Compound  Space group  System  Method  Cell volume per atom [A^3/atom]
H$_8$N$_2$ClF  F$\bar{4}$3m  at 5 GPa  WC  6.8